DFT results

When a neutral As-on-Al antisite (next to 4 As) in In3Al3P2As4 (C222) (24-atom cell, from the pure elements) is calculated with TM (remark: doubtful: it includes the strain energy of another functional's geometry), the defect formation energy is 2.37 eV.

We ran rev-vdW-DF2 on a neutral Rh vacancy in SrPdRhGe2 (P4/nmm) (30-atom cell, from the pure elements) (remark: doubtful: it includes the strain energy of another functional's geometry) and found that its defect formation energy is 1.96 eV.